Computed values

crystal  case  theory  remark  result
a free-standing (010) film of 2 cation layers cut from polar orthorhombic (Pca21) ZrO2  polar axis c, with 2 H2O taken up on each face per 27 Å² cell  HSE06 on r2SCAN+rVV10 geometries  not checked against measurements; sensitive to the arrangement of H; the k-mesh can miss a band edge  IP (average of both sides) 8.07 eV; electron affinity averaged over both surfaces 1.76 eV; calculated E_gap (counting any surface states) 6.32 eV
freestanding Hf₀.₅Zr₀.₅O₂ membrane with (100) faces and 6 cation layers, derived from the antipolar orthorhombic Pbca polymorph  10.0 x 5.2 x 5.1 Å reference cell for hkl, interleaved Hf and Zr planes, top and bottom surfaces each with 3 H₂O adsorbed per 27 Å² cell  HSE06 on r2SCAN+rVV10 geometries  this method missed its lab check; some molecules are loosely bound and turn easily; sensitive to the arrangement of H; the k-mesh can miss a band edge  bulk-based ionization potential (IP) of the surface with higher E_vac 8.69 eV; ionisation potential from the bulk valence band maximum at the lower-vacuum-level face 7.30 eV
freestanding HfO₂ membrane with (110) faces and 6 cation layers, derived from the tetragonal P42/nmc polymorph  Miller indices based on a 3.6 × 3.6 × 5.2 Å unit cell, replacement of 3 O with 2 N, 1 such per 26 Å² cell on each surface  one-shot HSE06 on r2SCAN+rVV10 orbitals and geometries  this method missed its lab check; it may have no barrier to the lower form; only metastable; the k-mesh can miss a band edge  bulk-referenced ionization potential (average of the two surfaces) 9.21 eV